Calculated properties

According to LDA (VWN), Ni2AgGa2 [P-3m1] has a density of states within about 0.2 eV of the Fermi level of 0.466 states/eV per atom.

According to HSE, half-Heusler HfRhAs has a calculated band gap of 1.01 eV.

At the TM level, MgLuCu2 [Fm-3m] shows a formation energy of -0.12 eV per atom.

According to SevenNet-0 (machine-learned potential), TaNiSi [C2/m] has a formation energy of -0.64 eV per atom.

According to BEEF-vdW, ScAs3Se2Te4 [R3m] has a hole mass (harmonic mean over directions) of 0.310 m_e.

At the r²SCAN level, YInCu2Te4 [P2/m] shows a lowest optical phonon at the zone centre (negative if imaginary) of 36.04 cm⁻¹.

According to HISS, Ti2PtAl3 [Cmmm] (remark: without LO-TO splitting) has a highest zone-center phonon of 373 cm⁻¹.

At the GGA-PBEsol level, SrZrO2S [P4mm] shows an electron effective mass of 0.50 electron masses.

At the r²SCAN level, Sc2SbBi [P63/mmc] (+0.5% biaxial strain in the (0001) plane) shows a volume of 26.7 Å³ per atom.

At the LAK level, Ca3Ag2Al [Cmmm] shows a calculated band gap of 0.00 eV.

At the PET-OMat-S (machine-learned potential) level, Sn2PbSi [P3m1] shows a bulk modulus of 38 GPa.

At the HSE06+BSE level, In2GaAlO6 [P-6m2] shows a refractive index at 589 nm with excitons of 1.987.